BiBO3 (P2_13) | DFT (r2SCAN) | enthalpy of formation -1.89 eV/atom
RhCr2O6 (P4_2/mnm) | DFT (r2SCAN) | shear modulus 114 GPa | Young's modulus (Y) 297 GPa